Calculated properties

(110) Cd₄Ir surface (Im3̄m, cubic) | r²SCAN (remark: on (110), O next to Cd and Ir, H to Ir) | energy of H2O's fragments side by side in r2SCAN: -0.75 eV